Simulation summary

Crystal & Case & Functional & Remark & Result \\
\hline
amorphous Ga-Zn oxide (Ga:Zn = 5:1) & Ga atom (bonded to 5 O; to 4 O without the defect; 2.72 Å from the defect) at interstitial H (charge -1; as a hydroxyl; nearest metals Ga at 2.3 Å, Ga at 2.4 Å, Ga at 2.6 Å, Ga at 2.7 Å and Zn at 3.1 Å) & DFT-r2SCAN & such values missed their lab check; a learned potential made the glass; metals trap two of the electrons & ⁷¹Ga C_Q -14.2 MHz; EFG tensor asymmetry 0.46 \\
amorphous Ga2O3 & Ga atom (neighbours O at 1.82, 1.84 and 1.87 Å; H at 1.53 Å; nearest metal Ga at 3.05 Å; 1.53 Å from the defect) at an O vacancy holding one H (charge -1; as H on metal; the missing O was bonded to 3 Ga; nearest metals Ga at 1.9 Å, Ga at 1.9 Å, Ga at 2.0 Å, Ga at 2.6 Å and Ga at 3.2 Å) & DFT-r2SCAN & such values missed their lab check; a learned potential made the glass; metals trap two of the electrons & ⁷¹Ga C_Q -23.6 MHz; EFG tensor asymmetry 0.49 \\
amorphous In-Ga oxide (In:Ga = 1:5) & Ga atom (bonded to 5 O; 3.90 Å from the defect) at interstitial H (charge -1; as H on metal; nearest metals Ga at 1.5 Å, Ga at 2.2 Å, Ga at 2.6 Å, Ga at 3.2 Å and Ga at 3.3 Å) & LAK on r2SCAN geometries & such values missed their lab check; a learned potential made the glass; usually not the lowest form at this charge & ⁷¹Ga C_Q 15.2 MHz \\
amorphous Ga-Zn oxide (Ga:Zn = 2:1) & Ga atom (bonded to 4 O; 3.53 Å from the defect) at interstitial H (charge +1; as a hydroxyl; nearest metals Ga at 2.3 Å, Zn at 2.4 Å, Ga at 2.5 Å, Ga at 2.5 Å and Zn at 2.6 Å) & DFT-r2SCAN & such values missed their lab check; a learned potential made the glass & ⁷¹Ga C_Q 12.1 MHz; EFG tensor asymmetry 0.80 \\
amorphous In-Ga-O with In:Ga = 1:2 & Ga atom (bonded to 5 O and 1 H; to 5 O without the defect; 1.87 Å from the defect) at interstitial H (charge -1; as H on metal; nearest metals Ga at 1.7 Å, Ga at 1.9 Å, In at 3.3 Å, Ga at 3.4 Å and Ga at 3.4 Å) & LAK on r2SCAN geometries & such values missed their lab check; a learned potential made the glass; usually not the lowest form at this charge & ⁷¹Ga C_Q -11.5 MHz \\
a-InGaZnO (In:Ga:Zn = 1:4:1) & Ga atom (bonded to 5 O at 1.82 to 2.27 Å), melt-quench model no. 4, without defects & HSE06 on r2SCAN geometries & such values missed their lab check; a learned potential made the glass & ⁷¹Ga C_Q -21.4 MHz \\
amorphous In-Ga-Zn oxide (In:Ga:Zn = 3:2:1) & Ga atom (neighbours O at 1.83, 1.83 and 1.84 Å; H at 1.57 Å; nearest metal Ga at 2.96 Å; 1.57 Å from the defect) at interstitial H (charge -1; as H on metal; nearest metals Ga at 1.6 Å, Zn at 1.8 Å, Ga at 2.9 Å, Ga at 3.2 Å and In at 3.4 Å) & LAK on r2SCAN geometries & such values missed their lab check; a learned potential made the glass; usually not the lowest form at this charge & ⁷¹Ga C_Q -11.9 MHz; EFG tensor asymmetry 0.76 \\